DFT results

CrCoSi (Pnma, #62) was studied in r2SCAN, where its total magnetic moment per atom equals 0.0 μB per atom.
Within r2SCAN, Na5AuO3 (Cccm, #66) is found to have a mass density of 4.64 g cm⁻³, an energy relative to competing phases of 11 meV per atom and a cohesion energy of 3.17 eV per atom.